{"formula": "isolated slab with 8 metal-atom layers built from bulk ferroelectric Pca21 Hf0.5Zr0.5O2 in the (001) orientation", "case": "polar axis ∥ c, alternating Hf/Zr planes, 2 H2O added per face per 26 Å², +/− faces from as-cut P", "xc": "PBEsol on r²SCAN+rVV10 geometries", "remark": "not checked against measurements; the film left that phase as it relaxed, and what it became depends on the search", "excess energy per surface area (mean of both faces, relative to the crystal and free H2O at 0 K) [J/m²]": -0.262, "energy relative to the bulk monoclinic (P21/c) phase and free H2O at 0 K [meV per cation]": 1.8}
{"formula": "isolated slab with 5 metal-atom layers built from bulk ferroelectric Pca21 HfO2 in the (111) orientation", "case": "polar direction c, 3 O → 2 N exchanges at a density of 1 per 45 Å² on each side", "xc": "LDA on r²SCAN+rVV10 geometries", "remark": "not checked against measurements; includes the effect of the field from its faces' net charge", "excess energy per surface area (mean of both faces, relative to the crystal and free NH3 and H2O at 0 K) [J/m²]": 3.536, "energy relative to the bulk monoclinic (P21/c) phase and free NH3 and H2O at 0 K [meV per cation]": 1039.8, "energy change from the bare film (per 3 O replaced by 2 N, taking up NH3 and giving off H2O, negative if favorable) [eV]": 5.234}
{"formula": "isolated slab with 6 metal-atom layers built from bulk ferroelectric Pca21 ZrO2 in the (001) orientation", "case": "polar c axis, 2 NH3 adsorbed on each surface per 27 Å² cell, surfaces labeled by the as-cut polarization", "xc": "r²SCAN on r²SCAN+rVV10 geometries", "remark": "not checked against measurements; the film left that phase as it relaxed, and what it became depends on the search", "excess energy per surface area (mean of both faces, relative to the crystal and free NH3 at 0 K) [J/m²]": 0.618, "energy relative to the bulk monoclinic (P21/c) phase and free NH3 at 0 K [meV per cation]": 221.6}